r2SCAN+rVV10 run on tetragonal PtCuIn₄ [I422] (remark: doubtful: it includes the strain energy of another functional's geometry) finished: E_f = -0.27 eV/atom
PET-OMAD-S (machine-learned potential) run on orthorhombic GaAl₅Sb₆ [C222] finished: shear modulus (VRH average) = 28.98 GPa, VRH-averaged elastic modulus E = 72.19 GPa, Poisson's ratio νH in the Hill approximation = 0.246, Vickers hardness (empirical model) = 4.376 GPa, polycrystalline longitudinal sound velocity = 4.391 km/s, polycrystalline shear wave velocity = 2.550 km/s
GGA-PBEsol run on tetragonal SrAl₂Te₄ [P4/nbm], biaxial ε∥ = -3%, (110) plane finished: atomic volume = 30.6 Å^3/atom
GGA-PBEsol run on H2CdO2 [Cm], +3% biaxial strain in the (001) plane finished: ΔE vs. the undeformed cell = 3.611 meV atom⁻¹, avg. in-plane stress (+ = tension) = 1.865 GPa
MACE-MPA-0 (machine-learned potential) run on tetragonal Ti₂MoSb [P4/mmm] finished: atomic volume = 17.1 Å^3/atom
BEEF-vdW run on triclinic LiSe₃S₅ [P1] finished: alloy formation enthalpy from the C2/m parent compounds LiSe₈ and LiS₈ = 12.12 meV atom⁻¹
DD-RSH-CAM run on rhombohedral CdS [R3m], biaxial ε∥ = +2.25%, (0001) plane finished: computed bandgap energy = 2.53 eV; vs measured: unstrained CdS (P63mc): band gap 2.4 eV (295 K)
r2SCAN+rVV10 run on Sc2Ta3TiFe6 [I4mm] finished: computed bandgap energy = 0.00 eV
GGA-PBEsol run on cooperite (PtS), biaxial ε∥ = -2.4%, (110) plane finished: lowest Γ-point phonon frequency excluding acoustic modes (imaginary reported as negative) = 104.5 cm^-1
r²SCAN run on L21 TiFe₂Ga (remark: doubtful) finished: density of states N(E) averaged over approximately EF ± 0.2 eV = 1.138 states/eV per atom, mean carrier speed at the Fermi energy = 2.085 10⁵ m/s, spin polarization near EF = -59.24 %, highest spin moment of any atom = 2.563 Bohr magnetons
GGA-PBEsol run on rhombohedral Rb₂InBiI₆ [R3̄], fixed Cs₂InBiI₆ cell finished: computed min. direct gap = 0.834 eV
r²SCAN run on Tl2HSeBr [P21/m] (remark: without LO-TO splitting) finished: highest-frequency Γ mode without LO–TO splitting = 2342 cm^-1
PET-OMat-S (machine-learned potential) run on monoclinic Sc₆BiAs₂Se₃ [C2/m] finished: E_f = -1.36 eV/atom
HSE run on tetragonal BeAu₂GeO₄ [I4̄] finished: E_f = -1.01 eV/atom
GGA-PBEsol run on trigonal CaTlO₆I [P312] finished: lowest Γ-point phonon frequency excluding acoustic modes (imaginary reported as negative) = 51.25 cm^-1, orientationally averaged electronic relative permittivity εr,∞ = 4.037, zero-frequency electronic refractive index (directional average) = 2.009
r²SCAN run on half-Heusler LiCaP [F-43m] finished: D_calc = 1.891 g cm⁻³, ⟨dNN⟩ = 2.812 Å, lattice constant a = 6.494 Å, ⟨d⟩ from the Ca site to its 4 NNs = 2.812 Å